Calculated properties

Within HSE06-D3(BJ)//r2SCAN+rVV10, the etch step (*O)2SiF2 + HCl(g) → (*O)SiClF2 + *OH (HCl breaking the Si-O back bond) on α-quartz SiO2(0001) with 9.7 geminal silanols per nm² (1.44 nm² cell) (remark: not checked against measurements) is found to have a pre-reaction adsorption energy, negative for a bound state of -0.52 eV, a reaction energy relative to the separated reactants of 0.71 eV and a reaction energy from the separated reactants to the product, at the best site found of 0.21 eV. Within ωB97M-V//r2SCAN+rVV10, the reaction H2(g) + Cl* → H* + HCl(g) (exchange with a surface group; the two bonds swap partners) at a surface Si atom on Cl/Si(110) (surface cell area 1.25 nm²) (remark: not checked against measurements; includes the strain of a crowded layer) is found to have an adsorption energy prior to reaction, negative for binding of -0.05 eV, a ΔE_rxn from the separated reactants to the separated products of 0.30 eV, a reaction energy ΔE, separated reactants → adsorbed products (before desorption) of 0.08 eV and a desorption energy of the gaseous product of 0.22 eV. Within RPBE//r2SCAN+rVV10, the ligand transfer F* + SiHCl(CH3)2 → Cl* + SiHF(CH3)2, which hands Cl to a top Hf atom (originally bonded to 5 F and 1 O) on amorphous HfO2 surface with an F coverage of 6.7 nm⁻² (surface unit cell of 1.19 nm²) (remark: not checked against measurements; one patch of a glass that a learned potential made; the surface is metastable, as it has a lower form) is found to have a pre-reaction adsorption energy, negative for a bound state of 0.15 eV, a ΔE_rxn (separated reactants → separated products) of -0.03 eV, a reaction energy before product desorption, relative to the separated reactants of 0.29 eV and a product desorption energy of -0.32 eV. The etch step (*N)3Si(NH2) + H2O(g) → (*N)2Si(NH2)(OH) + *NH (H2O breaking the Si-N back bond) on Si3N4 (amorphous, surface NH2: 4.3 nm⁻², surface NH: 4.3 nm⁻²) (initial d(Si-N) = 1.73, 1.73, 1.79, 1.79 Å at the reacting Si, 1.79 Å bond broken, cell area 1.16 nm²) was studied in r2SCAN+rVV10 (remark: not checked against measurements; one patch of a glass that a learned potential made; one site of one small amorphous model; the surface is metastable, as it has a lower form), where its pre-reaction adsorption energy (negative = favorable) equals -0.73 eV and its reaction energy from separated reactants to product at the most favorable site found equals -1.66 eV. The reaction SiH3CH3(g) → SiH2CH3* + H* (dissociative adsorption; SiH2CH3 goes to the Ge atom and H to the Si atom) at the two atoms of one dimer (bare Si and bare Ge) on otherwise H-covered Si(001)-2×1 (2.36 nm² cell) was studied in RPBE//r2SCAN+rVV10 (remark: not checked against measurements), where its adsorption energy prior to reaction, negative for binding equals -0.01 eV and its reaction energy from separated reactants to product equals -1.39 eV. The etch step *AlF3 + HF(g) → *AlF3-F + H (on 1 O) (HF splitting its H-F bond) on fluorinated α-Al2O3(0001), with 15.3 bridging F per nm² (1.37 nm² supercell) was studied in RPBE//r2SCAN+rVV10 (remark: not checked against measurements), where its pre-reaction adsorption energy (negative = favorable) equals 0.02 eV. Within r2SCAN+rVV10, the reaction GeCl2(g) → GeCl2* (addition to dangling bonds; the Ge atom bridges the two sites) at the two atoms of one dimer (bare Ge and bare Ge) on clean Ge(001)-(2×1) (surface cell area 2.56 nm²) (remark: not checked against measurements; one of the step's bonds has already formed) is found to have an adsorption energy prior to reaction, negative for binding of -0.98 eV.